Computed values

Ge3 La1 Mn1 [No. 107] by r²SCAN -> formation energy -0.4 eV atom⁻¹
O2 Pb1 Sr1 [No. 8] by r²SCAN+rVV10 -> formation energy -2.1 eV atom⁻¹